Compound	Space group	Theory	Result
orthorhombic Ca3Pd4P4	Immm, #71	DFT (r2SCAN)	intraband plasma frequency 3.72 eV; rms band velocity at the Fermi level 4.60 ×10⁵ m/s; ρ0λ product 17.0 ×10⁻¹⁶ Ω m²; minimum plasma energy ħω_p 3.37 eV; Drude plasma energy (maximum over directions) 4.31 eV; ρ × λ (best axis) 12.8 ×10⁻¹⁶ Ω m²
trigonal LiInZrBr6	P-31c, #163	r2SCAN+rVV10 shifted to the HSE06 gap	zero-frequency electronic refractive index 2.14; electronic contribution to the dielectric constant 4.60; refractive index at a wavelength of 589 nm 2.39; long-wavelength Δn 0.051; birefringence at 589 nm 0.110; direct optical absorption onset E_onset at 1 μm⁻¹ 2.48 eV
tetragonal ZrTi2AuC	P4/mmm, #123	DFT (r2SCAN)	DOS(EF) 0.40 per eV per atom
Li2PdBr6	P-31m	r2SCAN+rVV10 shifted to the HSE06 gap	zero-frequency electronic refractive index 2.39; electronic contribution to the dielectric constant 5.73; refractive index at a wavelength of 589 nm 3.11; long-wavelength Δn 0.136; birefringence at 589 nm 0.382; direct optical absorption onset E_onset at 1 μm⁻¹ 2.19 eV